First-principles data

| compound | symmetry | case | theory | remark | result |
|---|---|---|---|---|---|
| H-terminated Si(110) (one H per surface Si atom) | - | etch step (*Si)(*SiH)2SiH + HF(g) → (*Si)(*SiH)SiHF + *SiH2 (HF breaking the Si-Si chain bond), computational cell spanning 1.25 nm² in the surface plane | r²SCAN+rVV10 | its k-points omit Γ, so the gap may be too wide | calculated electronic band gap of the thin slab prior to the step, with surface states included 2.07 eV; calculated electronic band gap of the thin slab in the transition structure, with surface states included 2.02 eV; calculated thin-slab energy gap with the products still on the surface, taking surface states into account 2.06 eV |
| clean NiAl(110) slab | - | surface Ni atom (bonded to 6 Al and 3 Ni, and to C and Ni of the adsorbate; 0.1 Å above the adsorbate-free surface's top heavy atom; one of 2 alike) beside reacted Ni(CO)4 (split into C3NiO3 (on Al and Ni) and CO (on Ni)), adsorption density 1.08 nm⁻² | PBEsol ΔSCF on r²SCAN+rVV10 geometries | its lab check passed, but had no case like this; other products may be lower | BE(Ni 2p3/2) relative to the Fermi edge with single-line experimental calibration 853.40 eV; XPS chemical shift of Ni 2p3/2 from the substrate component 0.53 eV |
| wurtzite AlN with Be on 4.17% of the cation sites and O on 4.17% of the anion sites | - | stress-free, one quasi-random Al46Be2N46O2 cell | hybrid DFT (HSE06) | this method missed its lab check | calculated electronic band gap (counting any defect levels) 5.57 eV |
| β-Si3N4 | P63/m | N on Si's site, charge -1, atom: N with 2 N at 1.34 to 1.37 Å, part of the defect | HSE06 ΔSCF on r²SCAN geometries | such values missed their lab check | N 1s binding energy minus its site-averaged value in the defect-free lattice 3.02 eV |
| amorphous indium zinc oxide with an atomic In:Zn ratio of 1:2 | - | O atom (neighbours In at 2.06 Å (which has 3 O), In at 2.19 Å (6 O), In at 2.20 Å (6 O); 1.71 Å from the defect) at an O vacancy holding two H (charge 0; as two H on metals; the missing O was bonded to 4 In; nearest metals In at 2.3 Å, In at 2.6 Å, In at 2.6 Å, In at 2.8 Å and Zn at 3.0 Å) | LAK on r²SCAN geometries | such values missed their lab check; a learned potential made the glass | electric quadrupole coupling constant C_Q of the O-17 nucleus 4.14 MHz; asymmetry parameter of the nuclear quadrupole interaction 0.67 |
| wurtzite gallium(III) nitride | P6₃mc | interstitial Cr atom, Δμ_i = 0 for all elements, relative to the elemental phases | rev-vdW-DF2 with HSE06 band edges | a lower state may be missing; an unsure finite-size correction; not checked against measurements | formation energy (E_F = E_g/2) 5.01 eV; thermodynamically stable charge state at E_F = E_VBM + E_g/2 3 e |
| free pair of neutral manganese and zinc atoms | - | μ < 0 if Zn is δ−, lowest-energy electronic solution found | scalar-relativistic r²SCAN | - | dipole moment with the atoms 0.25 Å apart -1.26 D; dipole moment with the atoms 0.3 Å apart -0.46 D; dipole moment with the atoms 0.35 Å apart -2.24 D; dipole moment with the atoms 0.4 Å apart -2.75 D; dipole moment with the atoms 0.45 Å apart -2.77 D; dipole moment with the atoms 0.5 Å apart -2.37 D |
| Cu(111) (clean surface) | - | reaction Mo(CO)6 → Mo(CO)5* + CO*, cell footprint 0.88 nm² | rev-vdW-DF2//r²SCAN+rVV10 | not checked against measurements | ΔE_rxn (separated reactants → adsorbed products) -1.13 eV |
| Al3Sc | Pm-3m | randomly placed interstitial O atoms, 5.8 per 100 lattice sites | DFT (PBEsol) | - | theoretical density 3.07 g/cm3; (V − V_perfect)/V_perfect at equal number of lattice sites (uncertainty ≥ 0.5 pp) 3.5 % |
| gas-phase ion-pair formation e⁻ + Mo(cod)(CO) → Mo(CO)⁻ + cod⁺ + e⁻ | - | cod: 1,5-cyclooctadiene | ωB97M-V//ωB97X-D3(BJ) | not checked against measurements; the double hybrid and the other functionals disagree; a ground state's spin is unsure; spin-contaminated | thermodynamic threshold energy at 0 K 10.34 eV |
| aqueous [Cu(C3H6NO2)(H2O)] | - | T-shaped, singlet, ligand bound by 1 amine N and 1 carboxyl O; ligand, in any protonation state: β-alaninate | B3LYP-D4/C-PCM with no outer waters | - | copper–amine nitrogen bond length 1.958 Å; length of the bond between Cu and the carboxyl O of the ligand 2.215 Å; Cu–O distance to the aqua ligand 1.976 Å |
| titanium disilicide | Cmcm | Ti-rich by 0.2 at.% | r²SCAN + transition-state theory with r²SCAN vibrations | this method missed its lab check on diffusion in compounds; leaves out a mechanism that could be faster; a lower path may exist | Arrhenius activation energy of the a-axis net-transport diffusion coefficient (not the tracer one) of Si at 300 °C 1.02 eV; log10 D_Si (cm²/s) at 100 °C, ∥ a, net transport, not tracer -17.2; log10 D_Si (cm²/s) at 300 °C, ∥ a, net transport, not tracer -12.3; log10 D_Si (cm²/s) at 400 °C, ∥ a, net transport, not tracer -11.0; pre-exponential term D_0 of Si diffusion along [100] (net transport, not tracer) 0.0005 cm²/s; activation volume for net-transport (non-tracer) diffusion of Si along the a axis 0.25 atomic volumes |
| perovskite SrTiO₃ with 1 La_Sr and 1 Na_Sr substitutions in 4 formula units | - | stress-free P1 cell, most stable ordering found, pseudocubic frame with a ≤ b ≤ c | r²SCAN+rVV10 | this method missed its lab check; functionals disagree on how polar it is; the soft mode is very sensitive to the pseudopotentials; the cell is polar, so this may be a frozen ferroelectric's response; its symmetry isn't settled; omits the quantum motion that keeps real SrTiO3 non-polar | ω_soft (E ∥ a) 24 1/cm; wavenumber of the soft transverse optical phonon polarised along b 24 1/cm; soft-mode frequency (E ∥ c) 105 1/cm; fraction of the a-axis ionic permittivity due to the soft mode 0.20; soft-mode fraction of the ionic dielectric constant along b 0.91; relative contribution of the soft mode to the lattice dielectric constant along c 0.11 |
| a-In–Ga–Zn–O with cation ratio In:Ga:Zn = 3:1:1 | - | In atom (neighbours O at 2.14, 2.14, 2.15, 2.18 and 2.22 Å; nearest metal Zn at 3.02 Å; 4.5 Å from the defect) at an O vacancy (charge +1; the missing O was bonded to 3 In and 1 Zn; nearest metals In at 2.1 Å, In at 2.3 Å, Zn at 2.6 Å, In at 2.7 Å and Zn at 2.9 Å) | LAK on r²SCAN geometries | not checked against measurements; a learned potential made the glass; it may ionize in a larger cell; the isotropic part lacks core polarization; this form is never the stable one in HSE06 | ¹¹⁵In Fermi contact hyperfine coupling 130 MHz; ¹¹⁵In hyperfine coupling tensor principal component (smallest in magnitude) 129 MHz; ¹¹⁵In hyperfine coupling tensor principal component (intermediate in magnitude) 130 MHz; principal hyperfine parameter A_ii of ¹¹⁵In (largest in magnitude) 130 MHz |
| gaseous NbOBr2 | - | name: dibromooxoniobium | r²SCAN-D4//ωB97X-D3(BJ) | not checked against measurements | VIE 8.71 eV; adiabatic ionisation energy 8.35 eV; vertical EA 1.88 eV; adiabatic electron affinity (AEA) 2.16 eV; vertical detachment energy of the anion 2.36 eV |
| free pair of neutral helium and tantalum atoms | - | lowest-energy electronic solution found, vs. two non-interacting atoms | scalar-relativistic ωB97M-V | not checked against measurements | interatomic potential at 0.1 Å 9053.6 eV; interatomic potential at 0.125 Å 6197.1 eV; interatomic potential at 0.15 Å 4438.5 eV; interatomic potential at 0.2 Å 2465.0 eV; interatomic potential at 0.25 Å 1491.6 eV; interatomic potential at 0.3 Å 970.5 eV |
| beta-gallium(III) oxide | C2/m | missing Ga atom, Ga site, CN = 4 (O), d_avg = 1.84 Å, M = 1 μB (q = -2), 0 μB (q = -3), metastable at q = -3 | hybrid DFT (HSE06) | one charge is never the lowest (negative U); an unsure charge correction; such energies were too low in their lab check | vertical luminescence energy for conduction-band electron capture, initial defect charge -2 0.57 eV; vertical absorption energy for exciting an electron from the defect at charge -3 to the conduction band 3.11 eV |
| bare Ru(0001) | - | C atom (in C4H10AlO; bonded to 3 H and Al) of reacted AlMe2(OiPr) (split into C4H10AlO (on Ru) and CH3 (on Ru)), coverage 0.99 per nm² | RPBE ΔSCF on r²SCAN+rVV10 geometries | not checked against measurements; other products may be lower | binding-energy shift of the C 1s photoelectron peak, vacuum-referenced by adding the adsorbate-free surface's work function, relative to C attached to 3 H and one Al in gas-phase Me2AlOiPr -1.32 eV |
| O site occupied by N in a stack of amorphous ZrO₂ between two TiN(001) contacts | - | 2.1 Å from the outermost atomic plane of the electrode at interface 1, coordinated by 1 Ti and 3 Zr, 8.6×10¹³ cm⁻² | DFT (r2SCAN) | one site in one model; includes another atom's leaving its site; includes a wider rearrangement of the stack; not checked against measurements | formation energy at the metal gate Fermi level, chemical potentials from N₂ and O₂ molecules 2.02 eV |
| tetragonal (P42/nmc) ZrO₂ co-doped with 9.38 at.% Al and 9.38 at.% V (cation basis) | - | stress-free, Zr₂₆Al₃V₃O₆₄ SQS supercell, one configuration | r²SCAN+rVV10 | this method missed its lab check; the polar phase is strongly distorted; the tetragonal cell is distorted, and is tetragonal only on average | energy relative to the polar o-phase (Pca2_1) -51.1 meV per formula unit |
| a-In–Ga–Zn–O with cation ratio In:Ga:Zn = 2:2:1 | - | O atom (of a hydroxyl; neighbours Ga at 1.91 Å (which has 5 O), Zn at 2.08 Å (5 O); H at 0.971 Å; 0.97 Å from the defect) at interstitial H (charge +1; as a hydroxyl; nearest metals Ga at 2.4 Å, Zn at 2.5 Å, Ga at 2.5 Å, Ga at 2.8 Å and In at 2.9 Å) | LAK with a full core hole on r²SCAN geometries | such values missed their lab check; a learned potential made the glass; includes a lasting rearrangement of the glass | defect-induced shift of the same atom's O K-edge onset 2.72 eV; O K-edge XAS spectral centroid relative to that of the same atom in the absence of the defect 0.74 eV |
| amorphous InGaZnO4 of low density (4.75 g/cm³) | - | O atom (bonded to 2 In, 1 Ga and 1 Zn; 2.93 Å from the defect) at an O vacancy holding one H (charge -1; as H on metal; the missing O was bonded to 2 In and 1 Zn; nearest metals In at 1.4 Å, In at 2.4 Å, Zn at 2.6 Å, Ga at 3.1 Å and In at 3.7 Å) | DFT (r2SCAN) | such values missed their lab check; a learned potential made the glass; metals trap two of the electrons, and in HSE06 such forms are almost never as stable as charge +1 | electric quadrupole coupling constant C_Q of the O-17 nucleus 3.25 MHz; asymmetry parameter of the nuclear quadrupole interaction 0.65 |
| gas-phase reaction AlMe3(thf) → AlMe3 + THF | - | thf: tetrahydrofuran | a collision-limit estimate on ωB97M(2)//PBE0-D3(BJ) | not checked against measurements | log10(k∞,max/s⁻¹) at 200 °C 8.2; log10(k∞,max/s⁻¹) at 300 °C 9.9; log10(k∞,max/s⁻¹) at 400 °C 11.1 |
| gas-phase dissociative ionization e⁻ + SiH(OEt) → SiH + OEt⁺ (rearranged) + 2 e⁻ | - | - | PBE0-D3(BJ)//ωB97X-D3(BJ) | not checked against measurements | thermodynamic threshold energy at 0 K 10.81 eV |